[PET-OMat-S (machine-learned potential)] Ga4AlP5 (space group R3m, no. 160), (11-20) surface, film thickness 7.7 Å: γ_surf = 0.8 J/m2
[DFT (PBEsol)] HfFe4Al8 (space group I4/mmm), Pb substituting for Al (12-fold site), 1 in 32: lattice parameter a = 8.537 Å, lattice parameter c = 4.942 Å, average distance from the impurity site to the 12 nearest atoms = 2.789 Å, ΔV_atom/V_atom = 1.499 %